| compound | symmetry | theory | remark | result |
|---|---|---|---|---|
| trigonal Ba3Fe2RhO9 | P-3m1 | HSE06 hybrid DFT | - | ε_∞ 7.59; refractive index n 2.75; double refraction 0.094; reflectance R (hν < E_g) 0.218; electronic part of the polarisability (α_el) 32.1 Å³ per formula unit |
| tetragonal SrMn2AsP | I4mm | r2SCAN meta-GGA | without LO-TO splitting | highest-frequency Γ mode without LO–TO splitting 296 cm⁻¹ |